Task: estimate the HSE06 result for the lithium thulium sulfide Li3TmS3 (R-3, #148) (remark: 4f levels left out).
Answer: calculated band gap 4.09 eV